First-principles data

1. orthorhombic ordered Si0.5Ge0.5 in Iba2, (100) face, 6.8-Å-thick slab passivated with hydrogen: PBE ionization potential 4.28 eV
2. orthorhombic WCTe in Cmc21, sheet, 1L nanosheet: PBE+D3(BJ) electron work function 4.24 eV
3. TiSi2, (100) film, ~7 Å thick: PBEsol electronic density of states near the Fermi level (within about 0.2 eV) 0.636 states/eV per atom
4. orthorhombic ordered Sn0.5Ge0.5O2 in Cmmm, neutral Ge monovacancy (V(Ge)), 24-site supercell: RPBE calculated largest gap near E_F 1.590 eV, calculated HOMO-LUMO gap 0.000 eV
5. rock-salt RbF: HSE06@PBE calculated bandgap 7.82 eV; vs observed: band gap 10.4 eV
6. cubic Pd in Fm-3m: PBE a 3.944 Å, D_calc 11.52 g/cc, average nearest-neighbor distance 2.789 Å, shortest interatomic distance d_min 2.789 Å; vs observed: a = 3.895 Å (fcc), density 12.02 g/cm³ (cubic, 293 K)
7. ordered AlSe0.5S0.5, substitutional As impurity at the Se site (As(Se)) in a sheet, site fraction 1/9: LDA (remark: doubtful: it includes the strain energy of another functional's geometry) energy of substitution 2.19 eV
8. ordered Mg0.25Cd0.75I2, sheet: PBE (remark: doubtful: the cell and its end members may not have kept one structure) E_mix (reference: CdI2 and MgI2 sheets of the same type) 2.326 meV/atom
9. trigonal ordered MoS0.5Se1.5 in P3m1, substitutional Sb impurity at the S site (Sb(S)) (site 2 of 2), site fraction 1/6: PBE+D3(BJ) (remark: doubtful) net spin magnetization integrated over the cell 0.221 Bohr magnetons, largest atomic spin magnetic moment 0.027 Bohr magnetons
10. monoclinic Ga3AsSb2 in Cm, neutral Ga monovacancy (V(Ga)) (next to 1 As and 3 Sb), 30-site supercell: WC (remark: doubtful) net spin magnetization integrated over the cell 0.494 Bohr magnetons, largest atomic spin magnetic moment 0.062 Bohr magnetons
11. monoclinic NaLi2Sc3N3Cl3 in Cm: PET-MAD-S 1.6 (machine-learned potential) ΔE_f -1.85 eV atom⁻¹
12. Ga4Al3As7 in R3m, neutral As vacancy (site 6 of 7), 56-atom cell: r2SCAN (remark: doubtful: the moment doesn't fit the electron count, so bands are partly filled on this k-mesh) net spin magnetization integrated over the cell 0.778 Bohr magnetons, largest atomic spin magnetic moment 0.064 Bohr magnetons
13. Na3I2Br in P-6m2, (11-20) surface, 6.5 Å film: HSE06 calculated bandgap 4.50 eV
14. cubic ordered Na0.5Li1.5S in Fd-3m, neutral interstitial F (F(i)), 24-atom cell, chemical potentials of the pure elements: SevenNet-0 (machine-learned potential) defect formation energy -2.40 eV
15. orthorhombic PdNiSi2 in Pmn21, (100) face, film thickness 5.1 Å: PBE calculated bandgap 0.00 eV
16. orthorhombic CoAuSi2 in Pmn21, (100) face, film thickness 5.3 Å: PBE electronic density of states near the Fermi level (within about 0.2 eV) 0.509 states/eV per atom